TiCr$_{5}$ [C2/m], using the TiV$_{5}$ cell parameters / OFR2 / near-Fermi-level density of states (DOS, window half-width ≈ 0.2 eV): 0.815 states/eV per atom
LuCoSi [P4/nmm] / vdW-DF (remark: doubtful: it includes the strain energy of another functional's geometry) / formation energy: -0.61 eV atom⁻¹
BeZnSeTe [Pmm2], +0.5% axial strain in the [001] direction / rMS-RPBEl / E$_{strained}$ − E$_{unstrained}$: 0.134 meV/atom / longitudinal stress in uniaxial tension (+) or compression (−): 0.343 GPa
Pd2GeSi [P4mm] / WC / atomic volume: 14.8 Å³/atom
ZrTaFeAl$_{3}$ [R3m] / PET-OMat-S (machine-learned potential) / elastic stiffness coefficient c$_{44}$: 87.80 GPa / Poisson's ratio from the Hill-averaged bulk and shear moduli: 0.257 / polycrystalline longitudinal sound velocity: 5.777 km s⁻¹ / isotropic aggregate V$_{S}$: 3.303 km s⁻¹ / Debye temperature from elastic constants: 434.6 K
SrPt$_{3}$Ga$_{2}$ [P6/mmm] / optB88-vdW / formation energy: -0.88 eV atom⁻¹
CdZn$_{5}$S$_{6}$ [P$\bar{4}$m2] / r2SCAN / density ρ: 4.274 g/cm³ / mean nearest-neighbour (NN) spacing: 2.354 Å / cell length a: 3.854 Å / c-axis lattice parameter: 16.52 Å / average of the 4 shortest interatomic distances from the S site: 2.370 Å
MgSeO$_{4}$ [Pmn2$_{1}$] / PBEsol / B$_{0}$: 71 GPa